Computed values

RPBE//rev-vdW-DF2 run on CH3Cl on the (111) surface of rhodium (remark: the same calculation in rev-vdW-DF2 missed its lab check) finished: energy of adsorption (negative = exothermic) = 0.07 eV, ΔE_f (vs. CH4(g), HCl(g), H2(g)) = 1.01 eV
r2SCAN-D4/SMD//B3LYP-D4 run on Ge-Ge bond cleavage by F⁻ in the germanium cluster model Ge(GeH3)3-GeH3 in water, 1 M etchant, +3 explicit H2O, direct reaction, no adduct formed (remark: this method missed its lab check; ωB97M-V's barriers for Ge and SiGe are far above those from measured etch rates) finished: largest free energy barrier at 25 °C measured from the reactants or any preceding minimum = 160.7 kJ mol⁻¹, per-bond log10 TST rate (rate in s⁻¹) for 1 M etchant at T = 25 °C = -15.4
HSE06-D3(BJ)//r2SCAN+rVV10 with a ωB97M-V cluster correction run on amorphous SiO2 surface bearing 4.1 OH per square nanometer, etch step (*O)SiF3 + COF2(g) → *OCOF + SiF4(g) (COF2 breaking the last Si-O back bond; once the site has reacted with 2 HF), Si site, reactant r(Si-F) = 1.56, 1.57, 1.57 Å and r(Si-O) = 1.60 Å, rupture of the 1.60 Å bond, A_cell = 1.45 nm² (remark: r2SCAN+rVV10 missed its lab check on barriers; one patch of a glass that a learned potential made; one site of one small amorphous model; the surface is metastable, as it has a lower form) finished: activation barrier relative to the adsorbed reactants = 1.86 eV, ΔE_TS vs. isolated reactants = 1.46 eV, E(TS) − E(adsorbed products) = 1.89 eV, overall barrier height (greatest energy of any state above any preceding one, desorption steps included) = 1.86 eV
rev-vdW-DF2 run on CH3CH adsorbed on Si-terminated ZrSi2(021) (axes c < a < b) (remark: this method missed its lab check) finished: formation energy relative to CH4(g) and H2(g) = 1.18 eV
r2SCAN+rVV10 run on amorphous HfAl2O5 network, reaction Al-O + H2O → Al-OH + H-O of one molecule with one Al-O bond, at one 1.71 Å bond of the attacked AlO4 unit, selected for low transition-state energy, the leaving O bound to 2 Al and 1 Hf at 123° and 128° from the bond (remark: a learned potential made the glass; other bonds change too) finished: zero-point energy correction to the pre-reaction complex energy (relative to the free gas and the empty glass) = 0.11 eV
binary-encounter-Bethe (BEB) theory on Hartree-Fock orbitals with an ωB97M-V threshold run on gaseous GeMe3(iPr), name: isopropyltrimethylgermane (remark: not checked against measurements) finished: Maxwellian-averaged ionization rate coefficient at an electron temperature of 2 eV = 4.2e-16 m³/s, Maxwellian-averaged ionization rate coefficient at an electron temperature of 3 eV = 3.6e-15 m³/s, Maxwellian-averaged ionization rate coefficient at an electron temperature of 5 eV = 2.5e-14 m³/s, Maxwellian-averaged ionization rate coefficient at an electron temperature of 10 eV = 1.4e-13 m³/s
ωB97M-V without VV10//ωB97X-D3(BJ) run on gaseous TaF2Cl2, name: dichlorodifluorotantalum finished: permanent dipole moment = 0.39 D
r2SCAN run on Sn at the Cu/TiN coincidence phase boundary with (111) planes facing each other and Ti-terminated TiN, ground-state interstitial site, one solute per 0.66 nm² of interface, 4:3 surface-cell match, rotation angle 30°, TiN under -2.4% and -2.4% in-plane strain (remark: not checked against measurements; an idealized interface, with no sites tried inside the TiN) finished: solute binding energy relative to a substitutional site in bulk Cu, negative if bound = 0.94 eV